Computed values

r²SCAN run on (011) orthorhombic Sc₃P surface (Pnma, #62) finished: work function = 2.90 eV
r²SCAN+rVV10 with HSE06 band edges run on MgCl₂(0001) [P3̄m1] on ZrSe₃(001) [P2₁/m] finished: valence-band edge of MgCl₂ above that of ZrSe₃ = -3.23 eV, conduction-band edge of MgCl₂ above that of ZrSe₃ = 2.83 eV
r²SCAN+rVV10 with HSE06 band edges run on Sr₃Ti₂O₇(001) [I4/mmm] on ZnGa₂O₄(100) [Fd3̄m] finished: valence-band edge of Sr₃Ti₂O₇ above that of ZnGa₂O₄ = 1.02 eV, conduction-band edge of Sr₃Ti₂O₇ above that of ZnGa₂O₄ = 0.0516 eV
r²SCAN+rVV10 run on F-43m CuI(110) on F-43m InAs(110) finished: work of separation per unit area = 0.867 J m⁻², shortest nearest-neighbour distance across the interface = 2.32 Å, interface dipole (ID) = 0.0882 eV
r²SCAN+rVV10 run on Fm-3m VH2(110) on Fm-3m Li3Sb(111), fit 2 (remark: this method failed a lab check: work of separation) finished: work of separation per unit area = 1.27 J m⁻²
r²SCAN+rVV10 run on Pnma Co2Si(100) on Fd-3m C(100) (remark: this method failed a lab check: work of separation) finished: work of separation per unit area = 4.68 J m⁻²
r²SCAN+rVV10 run on Y₂O₃(110) [Ia3̄] on ZrO₂(100) [P4₂/nmc] finished: work of separation per unit area = 3.07 J m⁻², shortest nearest-neighbour distance across the interface = 2.09 Å, interface dipole (ID) = -1.25 eV
r²SCAN+rVV10 run on P4/nmm SnO(001) on C2/m AlNbO4(20-1) finished: work of separation per unit area = 0.307 J m⁻², shortest nearest-neighbour distance across the interface = 3.05 Å, interface dipole (ID) = -0.147 eV